According to EAM (force field), monoclinic NiCuPd$_{8}$Fe in #8 has a transverse speed of sound in a polycrystal of 2.156 km/s and an elastic Debye temperature of 300.5 K.
According to hybrid DFT (HSE06), orthorhombic Cu$_{3}$AgRu$_{2}$ in #38 (remark: doubtful: it includes the strain energy of another functional's geometry) has an energy of formation of 0.52 eV per atom.
At the DFT (r2SCAN) level, a neutral N vacancy (site 2 of 4) in Hf3Zr2CN4 in R3m (30-atom cell, from the pure elements) shows a defect formation energy of 3.49 eV.
At the DFT (r2SCAN) level, neutral $\mathrm{V_{O}}$ (site 1 of 4) in monoclinic HCuTlSO$_{5}$ in #11 (simulation box of 36 atoms) shows a mean outward shift of the defect site's first shell of neighbours of -0.931 Å and a largest shift of a host atom of 1.005 Å.
According to SevenNet-l3i5 (machine-learned potential), cubic Cr$_{4}$MoSc in #216 has an energy of formation of 0.00 eV per atom.
At the vdW-DF-C09 level, monoclinic Pd$_{2}$IrCo$_{3}$Y$_{8}$ in #6 shows a density of states within about 0.4 eV of the Fermi level of 0.624 states/eV per atom.
According to TASK, the (100) surface plane of tetragonal Cr$_{2}$ReO$_{6}$ in #136 (9.0 Å thin film) has a largest spin moment on one atom of 3.092 μB.
At the hybrid DFT (HSE06) level, the (001) surface plane of orthorhombic Ti$_{6}$CO$_{2}$ in #58 (4.4 Å thin film) shows a work function of 3.29 eV.